formula, symmetry, case, theory, remark, result
gas-phase reaction Hf(MeCp)2Me(OMe) + HF → Hf(MeCp)2MeF + MeOH, -, -, transition-state theory on PBE0-D3(BJ), not checked against measurements; the reactants first form a complex; the barrier from the reactants' complex may be much higher, log10 of the pseudo-first-order rate constant in s⁻¹ at 100 Pa of co-reactant and 200 °C 4.0; log10 of the pseudo-first-order rate constant in s⁻¹ at 100 Pa of co-reactant and 300 °C 3.6; log10 of the pseudo-first-order rate constant in s⁻¹ at 100 Pa of co-reactant and 400 °C 3.4
gaseous InCl(OtBu)⁻, -, "singlet, anion of: (tert-butoxo)chloroindium", ωB97X-D3(BJ), -, distance between In and Cl 2.597 angstrom; distance between In and O 2.098 angstrom; Cl-In-O bond angle 100 degrees
Zr5Rh2In4, Pbam, "r2SCAN structure, axes c < a < b", r²SCAN + spin-orbit coupling, -, G/A (ballistic) across (111) 0.331 ×10¹⁵ S/m²
densified non-crystalline SiO2, -, "reaction Si-O + HF → Si-F + H-O of one molecule with one Si-O bond, lowest found in a search over such bonds", r²SCAN+rVV10, this method missed its lab check on reaction energies; the glass is a bond-switching model, ΔE_r with respect to the isolated gas molecule and the empty glass host (exothermic if < 0) -1.23 eV
"p(2×1)-O/Mo(110) (0.5 ML, threefold hollow)", -, "C atom (bonded to H and 2 N; C-N 1.33 Å) of intact adsorbed 1,2,4-triazole, coverage 0.89 per nm²", r²SCAN ΔSCF on r²SCAN+rVV10 geometries, not checked against measurements, "core-level C 1s binding-energy shift (relative to C bonded to H and 2 N in gaseous triazole, 1.32 and 1.34 Å from its heavy neighbours, after adding the adsorbate-free surface's work function) -1.43 eV; initial-state part of the C 1s shift (relative to C bonded to H and 2 N in gaseous triazole, 1.32 and 1.34 Å from its heavy neighbours, after adding the adsorbate-free surface's work function) 1.46 eV; final-state (screening) part of the C 1s shift (relative to C bonded to H and 2 N in gaseous triazole, 1.32 and 1.34 Å from its heavy neighbours, after adding the adsorbate-free surface's work function) -2.89 eV"
Ge(110) slab with H atoms on the remaining surface sites, -, "band of the scissor of SiH2 bonded to C and Ge (one mode per cell) at the reacting site after the step SiH3CH3(g) → SiH2CH3* + H* (at two bonded surface atoms (bare Ge and bare Ge)), 1.4 nm² cell", r²SCAN+rVV10, "not checked against measurements; this method's intensities are noisy on Si and Ge, and weak ones by twofold or more; the product may have lower forms", IR intensity per cell from the dynamic dipole normal to the surface 0.5 km/mol
gaseous C6H5Br, -, name: bromobenzene, ωB97M-V//ωB97X-D3(BJ), -, proportion of C 2p character in the vertically ionised molecular orbital 69 %; proportion of Br 4p character in the vertically ionised molecular orbital 29 %; RMS radius of the vertically ionized orbital 2.2 angstrom
elementary step *AlH(N(CH3)3) → *AlH + *N(CH3)3 on the (111) surface of platinum, -, -, harmonic transition-state theory on rev-vdW-DF2, this method missed its lab check on barriers; a pose with a barely broken bond is lower, log10(k_f/s⁻¹) at 200 °C 6.0; log10(k_f/s⁻¹) at 300 °C 7.2; log10(k_f/s⁻¹) at 400 °C 8.1
the reaction cyclo[CH(SiI2)CHCHCHCH]* → (Cp)* + SiI2* on Si-terminated CoSi2(111), -, -, harmonic transition-state theory on RPBE//rev-vdW-DF2, -, "log10(k_f/s⁻¹) at 200 °C 10.3; log10(k_f/s⁻¹) at 300 °C 10.9; log10(k_f/s⁻¹) at 400 °C 11.4; log10 of the reverse rate constant in s⁻¹ at 300 °C, per site at unit coverages 7.0"
Cu, Fm-3m, "P-P pair (P on Cu's site), 108-site supercell, 4.42 Å apart, on lattice sites 4.37 Å apart, sharing 2 host neighbours", r2SCAN, this method missed its lab check on indium's pairs in Cu and Ag, binding energy (positive for attraction) -0.047 eV
nitrogen dangling bond backed by two silicon atoms in the vicinity of the interface between a nitrided SiO2 film and (001)-oriented silicon, -, "1.9 Å into the amorphous SiO2 from interface 2, total charge 0, reaction: N-H → bare N + H on a nearby anion", r²SCAN + harmonic transition-state theory, one path at one site in one model; only H's modes are counted; no tunnelling; not checked against measurements, factor by which the forward reaction is faster with hydrogen than with deuterium at 125 °C 3.5; factor by which the forward reaction is faster with hydrogen than with deuterium at 400 °C 2.3; deuterium kinetic isotope effect (k_H/k_D) for the backward reaction at 125 °C 3.3; deuterium kinetic isotope effect (k_H/k_D) for the backward reaction at 400 °C 2.2
gaseous AuMe(NH3), -, -, PBE0-D3(BJ), -, "total dipole moment 5.61 D; highest occupied molecular orbital (HOMO) energy -6.26 eV; calculated E_gap (HOMO-LUMO) 5.38 eV; E_ZPE 195.6 kJ/mol; standard absolute molar entropy, 298 K 316 J/(mol K); harmonic frequency of the strongest IR band 1192 cm^-1"